First-principles data

| Crystal | Space group | Case | Method | Remark | Substitution energy [eV] |
|---|---|---|---|---|---|
| Y2CrMoCSi2 | #8 | Mn_{Cr}, 1 in every 4 substituted | HSE06 | doubtful | -1.46 |
| Ti2TaMoAl8 | Pmm2 | Hg substituting for Al (site 3 of 8), 1 in 16 | WC | doubtful: it includes the strain energy of another functional's geometry | 0.61 |
| Mn4CrO8 | #12 | Co_{Mn} (site 2 of 3), 1 in every 8 substituted | r2SCAN+rVV10 | not the ground state | 1.94 |
| MgCu8In3 | P3m1 | Pb substituting for In (next to 12 Cu, 3 In and 1 Mg), 1 in 9 | PET-MAD-S 1.6 (machine-learned potential) | - | 0.71 |
| pyrite-type platinum dinitride | - | Pb_{Pt}, 1 in every 16 substituted | HSE06 | doubtful: it includes the strain energy of another functional's geometry | 3.36 |
| Ca4In2O | #141 | Pb_{Ca} (13-fold site), 1 in every 16 substituted | PBEsol | - | 1.02 |
| CrB-type ScSi | - | Na substituting for Sc, 1 in 14 | LDA | doubtful: it includes the strain energy of another functional's geometry | 2.64 |
| In2Ga4P5As | #156 | Cd_{Ga} (site 2 of 4), 1 in every 16 substituted | PET-OMat-S (machine-learned potential) | - | 0.85 |
| LiC2HO2 | #2 | S_{O} (site 2 of 2), 1 in every 16 substituted | PBEsol | doubtful: the cell isn't fully relaxed | 3.09 |
| beta-tantalum heminitride | - | Cr_{Ta}, 1 in every 18 substituted | HSE06 | - | 1.78 |
| U3Al2Si3 | #108 | Nb_{U} (10-fold site), 1 in every 12 substituted | PBEsol | - | -1.17 |
| Sc2InAl3N6 | #25 | O_{N} (next to 4 Al and 2 In), 1 in every 24 substituted | rev-vdW-DF2 | doubtful: it includes the strain energy of another functional's geometry | -2.42 |